DFT results

Task: estimate the r2SCAN meta-GGA result for ordered CsAl0.5Ga0.5C2O6 in P-1.
Answer: formation energy referenced to the R-3 phases of CsAlC2O6 and CsGaC2O6 0.899 meV atom⁻¹